monoclinic Ni3 Si8 Ti1 (C2/m), As-for-Si substitution (As_Si) (site 2 of 4), 1/24 substitution by r2SCAN+SOC -> mean density of states in a window of roughly ±0.4 eV centred on EF 0.358 states/eV per atom
hexagonal Al3 Ir1 (P6_3/mmc), Hg-for-Al substitution (Hg_Al) (3-fold site), doped with 16.7% mercury by r2SCAN meta-GGA -> mean density of states in a window of roughly ±0.4 eV centred on EF 0.164 states/eV per atom
theta-Al2Cu (I4/mcm), Ti substituting for Cu, 12.5% Ti by HSE06 hybrid DFT -> mean density of states in a window of roughly ±0.4 eV centred on EF 0.317 states/eV per atom
tetragonal Pt8 Ta1 (I4/mmm) by DFT (PBEsol) -> mean density of states in a window of roughly ±0.4 eV centred on EF 0.788 states/eV per atom
hexagonal Ba2 Cu1 Pt1 Sb2 (P-6m2) by MS-PBEl (remark: doubtful) -> mean density of states in a window of roughly ±0.4 eV centred on EF 0.368 states/eV per atom
tetragonal Nb3 Si2 (P4/mbm), Ag-for-Si substitution (Ag_Si), 1/12 substitution by WC -> mean density of states in a window of roughly ±0.4 eV centred on EF 0.545 states/eV per atom
tetragonal Ba1 Ga1 In1 Mg2 (I4mm) by HSE06 hybrid DFT -> mean density of states in a window of roughly ±0.4 eV centred on EF 0.431 states/eV per atom
monoclinic Ag1 O8 Pd4 (C2/m) by r2SCAN+D3(BJ) -> mean density of states in a window of roughly ±0.4 eV centred on EF 0.520 states/eV per atom
tetragonal F6 Hg1 Na1 Rb2 (I4/m), Cs-for-Rb substitution (Cs_Rb), doped with 25% cesium by r2SCAN meta-GGA (remark: doubtful: the average over energy may be far from the value at the Fermi level itself, and can even change the other way) -> mean density of states in a window of roughly ±0.4 eV centred on EF 0.479 states/eV per atom
monoclinic Ag6 Pt5 (Cm), Au-for-Pt substitution (Au_Pt) (next to 8 Ag and 4 Pt), 1/15 substitution by r2SCAN meta-GGA -> mean density of states in a window of roughly ±0.4 eV centred on EF 0.471 states/eV per atom
orthorhombic Ba1 Co1 Si2 (Pmmn) by HSE06 hybrid DFT -> mean density of states in a window of roughly ±0.4 eV centred on EF 0.414 states/eV per atom
YFePd6 (P4/mmm), La substituting for Y, 1 in 4 by HSE06 hybrid DFT -> mean density of states in a window of roughly ±0.4 eV centred on EF 0.411 states/eV per atom, spin polarisation in the vicinity of the Fermi level -24.73 %, net magnetic moment of the simulation cell (spin only) 17.76 Bohr magnetons, largest local spin magnetic moment μ_spin 3.938 Bohr magnetons
rhombohedral B2 C1 U1 (R-3m), S-for-C substitution (S_C), 1/6 substitution by r2SCAN meta-GGA -> mean density of states in a window of roughly ±0.4 eV centred on EF 0.587 states/eV per atom, spin polarisation in the vicinity of the Fermi level 39.36 %, net magnetic moment of the simulation cell (spin only) 11.32 Bohr magnetons, largest local spin magnetic moment μ_spin 2.062 Bohr magnetons
tetragonal Bi1 Cu1 Sr1 (P4/nmm) by WC -> mean density of states in a window of roughly ±0.4 eV centred on EF 0.145 states/eV per atom
tetragonal Ag1 Au2 Mg2 Sc2 Zn1 (P-4m2), neutral Au-site vacancy (V_Au) (site 2 of 2), supercell size: 32 atoms by HSE06 hybrid DFT -> mean density of states in a window of roughly ±0.4 eV centred on EF 0.448 states/eV per atom
3R-TaSe2 (R3m), In substituting for Ta, 14.3% In by rVV10 -> mean density of states in a window of roughly ±0.4 eV centred on EF 0.552 states/eV per atom
trigonal Pt3 S5 Se5 Zr2 (P3m1), neutral Se self-interstitial (Se_i), supercell size: 45 atoms by rVV10 -> mean density of states in a window of roughly ±0.4 eV centred on EF 0.156 states/eV per atom
NiAlGe (F-43m), Zn substituting for Ni, 1 in 8 by DFT (PBEsol) -> mean density of states in a window of roughly ±0.4 eV centred on EF 0.287 states/eV per atom
tetragonal Ag1 Ga1 V1 (P4/nmm), W-for-vanadium substitution (W_V), 1/8 substitution by vdW-DF-cx -> mean density of states in a window of roughly ±0.4 eV centred on EF 0.484 states/eV per atom
monoclinic Ge4 Mo1 Ti1 (C2/m), Zr-for-Ti substitution (Zr_Ti), 1/6 substitution by r2SCAN+D3(BJ) -> mean density of states in a window of roughly ±0.4 eV centred on EF 0.355 states/eV per atom
tetragonal Ag1 Cl6 Cu1 Tl2 (I4/mmm) by HSE06 hybrid DFT -> mean density of states in a window of roughly ±0.4 eV centred on EF 0.201 states/eV per atom
BaCuAs (P63/mmc), neutral As vacancy, 24-atom cell by r2SCAN+SOC -> mean density of states in a window of roughly ±0.4 eV centred on EF 0.372 states/eV per atom
rhombohedral La8 P3 Se5 (R-3m), neutral P-on-Se antisite (P_Se) (site 3 of 3), supercell size: 32 atoms by optB88-vdW -> mean density of states in a window of roughly ±0.4 eV centred on EF 0.435 states/eV per atom
tetragonal Al1 Rh9 V2 (P4/mmm), Zn-for-Al substitution (Zn_Al), 1/4 substitution by DFT (PBEsol) -> mean density of states in a window of roughly ±0.4 eV centred on EF 0.830 states/eV per atom